DFT results

W2MoAl4Ge2 [C2]
functional: r2SCAN
ε″ (interband, 0.5 eV): 21
ε″ (interband, 0.75 eV): 18
ε″ (interband, 1 eV): 22
ε″ (interband, 1.25 eV): 20
ε″ (interband, 1.5 eV): 16
ε″ (interband, 2 eV): 16

orthorhombic BaMg₄Pd [Pmma]
functional: r2SCAN
ε″ (interband, 0.5 eV): 83
ε″ (interband, 0.75 eV): 59
ε″ (interband, 1 eV): 36
ε″ (interband, 1.25 eV): 21
ε″ (interband, 1.5 eV): 14
ε″ (interband, 2 eV): 12

orthorhombic Ag₄AuIn [Cmmm]
functional: r2SCAN
ε″ (interband, 0.5 eV): 85
ε″ (interband, 0.75 eV): 53
ε″ (interband, 1 eV): 17
ε″ (interband, 1.25 eV): 9.5
ε″ (interband, 1.5 eV): 8.2
ε″ (interband, 2 eV): 5.9

orthorhombic La₅RuSi₂ [Pbam]
functional: r2SCAN
ε″ (interband, 0.5 eV): 51
ε″ (interband, 0.75 eV): 34
ε″ (interband, 1 eV): 28
ε″ (interband, 1.25 eV): 25
ε″ (interband, 1.5 eV): 22
ε″ (interband, 2 eV): 20

orthorhombic Nb₂NiSe₅ [Cmcm]
functional: r2SCAN+rVV10
ε″ (interband, 3 eV): 5.8
ε″ (interband, 5 eV): 9.1

tetragonal AgAu₂Cu₂ [P4/mbm]
functional: r2SCAN
ε″ (interband, 3 eV): 7.8
ε″ (interband, 5 eV): 4.3

rhombohedral GaRh₂Sc₄ [R-3m]
functional: r2SCAN
ε″ (interband, 0.5 eV): 52
ε″ (interband, 0.75 eV): 47
ε″ (interband, 1 eV): 34
ε″ (interband, 1.25 eV): 29
ε″ (interband, 1.5 eV): 20
ε″ (interband, 2 eV): 15

orthorhombic Al₅BaPdRh [Imm2]
functional: r2SCAN
ε″ (interband, 0.5 eV): 60
ε″ (interband, 0.75 eV): 40
ε″ (interband, 1 eV): 38
ε″ (interband, 1.25 eV): 25
ε″ (interband, 1.5 eV): 21
ε″ (interband, 2 eV): 12

ScNi2Ag [P4/mmm]
functional: r2SCAN
ε″ (interband, 0.5 eV): 11
ε″ (interband, 0.75 eV): 22
ε″ (interband, 1 eV): 34
ε″ (interband, 1.25 eV): 44
ε″ (interband, 1.5 eV): 53
ε″ (interband, 2 eV): 33

cubic Ba₄Bi₃O₁₂Sc [Im-3m]
functional: r2SCAN
ε″ (interband, 3 eV): 1.7
ε″ (interband, 5 eV): 3.4

hexagonal La₃P₅Ti [P6₃/mcm]
functional: r2SCAN
ε″ (interband, 3 eV): 11
ε″ (interband, 5 eV): 11

tetragonal GeIn₄PoSb₂ [I-42m]
functional: r2SCAN+rVV10
ε″ (interband, 0.5 eV): 3.0
ε″ (interband, 0.75 eV): 3.1
ε″ (interband, 1 eV): 3.5
ε″ (interband, 1.25 eV): 4.7
ε″ (interband, 1.5 eV): 11
ε″ (interband, 2 eV): 13

rhombohedral Al₃Cu₆Sr₂ [R-3c]
functional: r2SCAN
ε″ (interband, 0.5 eV): 57
ε″ (interband, 0.75 eV): 56
ε″ (interband, 1 eV): 52
ε″ (interband, 1.25 eV): 42
ε″ (interband, 1.5 eV): 28
ε″ (interband, 2 eV): 18

orthorhombic InMg₅Sn₆ [Immm]
functional: r2SCAN
ε″ (interband, 3 eV): 13
ε″ (interband, 5 eV): 2.1

orthorhombic Al₄BaSr₂ [Immm]
functional: r2SCAN
ε″ (interband, 3 eV): 8.7
ε″ (interband, 5 eV): 4.5

monoclinic Ag₈GaMg₂ [C2/m]
functional: r2SCAN
ε″ (interband, 0.5 eV): 116
ε″ (interband, 0.75 eV): 56
ε″ (interband, 1 eV): 26
ε″ (interband, 1.25 eV): 14
ε″ (interband, 1.5 eV): 9.4
ε″ (interband, 2 eV): 6.2

tetragonal IrPd₂Zn₄ [I4/mmm]
functional: r2SCAN
ε″ (interband, 3 eV): 12
ε″ (interband, 5 eV): 5.0

orthorhombic GaGeNb [Cmcm]
functional: r2SCAN
ε″ (interband, 0.5 eV): 23
ε″ (interband, 0.75 eV): 15
ε″ (interband, 1 eV): 20
ε″ (interband, 1.25 eV): 21
ε″ (interband, 1.5 eV): 21
ε″ (interband, 2 eV): 23

CrB-type IrTh
functional: r2SCAN
ε″ (interband, 3 eV): 18
ε″ (interband, 5 eV): 12

Hf3Ir2Sn3 [P-62m]
functional: r2SCAN
ε″ (interband, 0.5 eV): 55
ε″ (interband, 0.75 eV): 40
ε″ (interband, 1 eV): 55
ε″ (interband, 1.25 eV): 35
ε″ (interband, 1.5 eV): 24
ε″ (interband, 2 eV): 24

hexagonal Sn₆V₆Zr [P6/mmm]
functional: r2SCAN
ε″ (interband, 3 eV): 14
ε″ (interband, 5 eV): 15

tetragonal Ca₂PdRh [P4/mmm]
functional: r2SCAN
ε″ (interband, 0.5 eV): 38
ε″ (interband, 0.75 eV): 26
ε″ (interband, 1 eV): 26
ε″ (interband, 1.25 eV): 27
ε″ (interband, 1.5 eV): 18
ε″ (interband, 2 eV): 10

orthorhombic B₆Ta₅ [Cmmm]
functional: r2SCAN
ε″ (interband, 3 eV): 14
ε″ (interband, 5 eV): 12

tetragonal GaHfPd₄Zn₂ [P4/mmm]
functional: r2SCAN
ε″ (interband, 0.5 eV): 51
ε″ (interband, 0.75 eV): 32
ε″ (interband, 1 eV): 19
ε″ (interband, 1.25 eV): 15
ε″ (interband, 1.5 eV): 14
ε″ (interband, 2 eV): 11